Q: What does r²SCAN give for S in the Σ = 5 (310) symmetric tilt boundary of fcc Cu, tilt axis [001] (sitting substitutionally on Cu positions, solute excess counted as 1.24 solute atoms per nm²)?
A: The nearest-neighbour S–Cu spacing (minimum) is 2.24 Å, the S solute Bader net charge is -0.79 e and the expansion normal to the boundary relative to the clean boundary is 0.04 Å.